Computed values

formula & case & functional & remark & Gibbs energy barrier at 25 °C (largest rise from the reactants or any minimum reached first) [kJ/mol] & log10 of the Eyring rate per bond in s⁻¹ (25 °C, 1 mol/L of etchant) \\
\hline
aqueous cleavage of the Si-Cl bond of Si(OSiH3)(OH)2-Cl (a cluster model of SiO2 with leftover Cl) by water (helped by HF) & associative attack at 1 molar etchant, with 3 more water molecules included explicitly & LC-ωPBE-D3(BJ)/SMD//B3LYP-D4 & this method missed its lab check & 50.8 & 3.9 \\